A (010)-oriented surface of ordered Ga0.75Al0.25As0.5Sb0.5 (Cm, #8) (film thickness 6.3 Å) was studied in r2SCAN, where its surface formation energy equals 0.63 J m⁻².

A (110)-oriented surface of MoMnIrSi (F-43m, #216) (film thickness 6.3 Å) was studied in vdW-DF (remark: doubtful: it includes the strain energy of another functional's geometry), where its surface formation energy equals 2.14 J m⁻².

Within PBEsol, a (100)-oriented surface of Sr2CuOsO6 (I4/m, #87) (film thickness 10.7 Å) (remark: doubtful) is found to have a surface formation energy of 0.78 J m⁻².

Within r2SCAN, a (0001)-oriented surface of Mn2Ga2Si (P-3m1, #164) (film thickness 5.0 Å) is found to have a surface formation energy of 1.42 J m⁻².

A (100)-oriented surface of Mg2InBi (Pmmn, #59) (film thickness 13.3 Å) was studied in vdW-DF3-opt1 (remark: doubtful: it includes the strain energy of another functional's geometry), where its surface formation energy equals 0.44 J m⁻².

Within HSE06, a (100)-oriented surface of ordered BeSn0.5Ge0.5P2 (I-4, #82) (film thickness 5.3 Å) (remark: doubtful: it includes the strain energy of another functional's geometry) is found to have a surface formation energy of 0.95 J m⁻².

Within PBEsol, the (11-20) surface of CoNi3Cu4 (R3m) (3.7 Å film) is found to have a surface formation energy of 2.35 J m⁻².

A (110)-oriented surface of HgPb2Br4 (C2/m, #12) (film thickness 4.2 Å) was studied in PBEsol, where its surface formation energy equals 0.12 J m⁻².

Within HSEsol, a (110)-oriented surface of Al2CO (I-42d, #122) (film thickness 7.8 Å) (remark: doubtful: it includes the strain energy of another functional's geometry) is found to have a surface formation energy of 2.13 J m⁻².

Within PBEsol, a (101)-oriented surface of VMo4Ge3 (I4/mcm, #140) (film thickness 6.5 Å) is found to have a surface formation energy of 2.14 J m⁻².

Within r2SCAN, a (010)-oriented surface of Zr2CoNi (P2_1/m, #11) (film thickness 4.0 Å) is found to have a surface formation energy of 2.02 J m⁻².

A (110)-oriented surface of ordered Cd0.75Hg0.25Se (Pmn2_1, #31) (film thickness 11.3 Å) was studied in HSE06, where its surface formation energy equals 0.23 J m⁻².

Within LDA, the (100) surface of BaBiS2F (P4/nmm) (4.2 Å film) (remark: doubtful: it includes the strain energy of another functional's geometry) is found to have a surface formation energy of 0.42 J m⁻².

Within LDA, a (11-20)-oriented surface of ordered AlP0.2Sb0.8 (R3m, #160) (film thickness 4.3 Å) (remark: doubtful: it includes the strain energy of another functional's geometry) is found to have a surface formation energy of 0.62 J m⁻².

Within PBEsol, the (001) surface of Ti2As (Pnma) (4.1 Å film) is found to have a surface formation energy of 2.03 J m⁻².

A (010)-oriented surface of ZrTi4Ir (C2/m, #12) (film thickness 6.7 Å) was studied in PBEsol, where its surface formation energy equals 2.02 J m⁻².

Within PBEsol, a (010)-oriented surface of K5H3F2 (C2/m, #12) (film thickness 3.8 Å) is found to have a surface formation energy of 0.31 J m⁻².

Within LDA, a (001)-oriented surface of TaW (P-1, #2) (film thickness 9.1 Å) (remark: doubtful: it includes the strain energy of another functional's geometry) is found to have a surface formation energy of 3.00 J m⁻².

The (100) surface of TiMo3 (Cmmm) (9.4 Å film) was studied in BEEF-vdW (remark: doubtful: it includes the strain energy of another functional's geometry), where its surface formation energy equals 3.04 J m⁻².

A (100)-oriented surface of Pt3Au2Cu4 (C2/m, #12) (film thickness 8.0 Å) was studied in LDA (remark: doubtful: it includes the strain energy of another functional's geometry), where its surface formation energy equals 2.12 J m⁻².

Within PET-OMat-S (machine-learned potential), the (100) surface of Pd8InAl2 (C2/m) (6.4 Å film) is found to have a surface formation energy of 1.55 J m⁻².

The (110) surface of Hf2MnRh (P4/mmm) (4.5 Å film) was studied in PBEsol, where its surface formation energy equals 2.16 J m⁻².

Within rev-vdW-DF2, the (010) surface of La2PtSn2 (C2/m) (9.3 Å film) (remark: doubtful: it includes the strain energy of another functional's geometry) is found to have a surface formation energy of 1.20 J m⁻².

Within PBEsol, a (11-20)-oriented surface of KLaS2 (R-3m, #166) (film thickness 6.4 Å) is found to have a surface formation energy of 0.77 J m⁻².